Calculated properties

At the r²SCAN level, TlMnFeS<sub>3</sub> (Pmm2, #25) shows a ρ of 5.06 g/cc and a cohesive energy of the solid of 3.83 eV atom⁻¹.
According to r²SCAN, SrGeN<sub>2</sub> (P2<sub>1</sub>/c, #14) has a ρ of 5.14 g/cc, an energy above the lowest-energy combination of other phases of 30 meV/atom and a cohesive energy of the solid of 4.52 eV atom⁻¹.